First-principles data

We ran HSEsol on LiSr4B3N6 (Im-3m) and found that its calculated band gap is 3.17 eV.

We ran the study of adsorption in BEEF-vdW (on RPBE's structures) on a (001) slab of hafnium nickel silicide (Hf3NiSi3) (C2/m) and found that its spread of the adsorption energy of H over BEEF-vdW's ensemble is 0.09 eV, its spread of the adsorption energy of CO over BEEF-vdW's ensemble is 0.18 eV and its spread of the adsorption energy of H less that of CO over BEEF-vdW's ensemble is 0.11 eV.

When PrFeSi (P4/nmm) is calculated with r²SCAN (remark: 4f moments left out), the magnetic moment is 0.00 μB per atom.

When Sc5Zr5Ga6 (Amm2) is calculated with r²SCAN, the formation energy is -0.58 eV per atom.

We ran r2SCAN+rVV10 on yttrium silver telluride (Y2AgTe) (Cmcm) and found that its formation energy is -0.93 eV per atom.

When a (001) slab of gadolinium tantalum oxide (GdTaO4) (I4_1/a) is calculated with HSE06, as a correction to r2SCAN, the electron affinity by HSE06 is 2.33 eV and the ionisation energy by HSE06 is 8.51 eV.

We ran r²SCAN on the Hf-Pt compound Hf2Pt3 (I4/mmm) and found that its shear modulus is 69 GPa and its Young's modulus is 186 GPa.

We ran r2SCAN+U on CrZrSbO6 (P4_2nm) and found that its shear modulus is 104 GPa and its Young's modulus is 269 GPa.

We ran r²SCAN on a neutral O vacancy (V(O)) in thallium niobium oxide (Tl4Nb4O13) (F-43m) and found that its change of the net moment by a vacancy is -3.2 μB.

We ran r2SCANh on ordered CdTe0.8Se0.2 (P3m1) and found that its formation energy is -0.64 eV per atom.

We ran r²SCAN on Cd2SnSiN4 (Pmn2_1) and found that its bulk modulus is 157 GPa.

We ran RPBE on the Ta-Ru compound Ta8Ru (I4/mmm) (remark: +1.89 eV on another face) and found that its adsorption energy of H less that of N by RPBE is 1.322 eV.